The reaction MoCl5 → MoCl4* + Cl* at a full inhibitor layer of 1,2-ethanedithiol (bound by ethanedithiol → C2H4* + 2 S* + H2; 2.0 per nm²) on clean W(110) (1.48 nm² supercell, gas pressure 10 Pa) was studied in transition-state theory on r²SCAN+rVV10 (remark: not checked against measurements; from a constrained structure, not a true saddle; the inhibitors move aside, over an unknown barrier; with estimated vibrations), where its log k$_{b}$ (base 10, backward reaction, s⁻¹) at 400 °C equals 4.5 and its log10 of the reaction probability per impingement at T = 400 °C equals 0.0.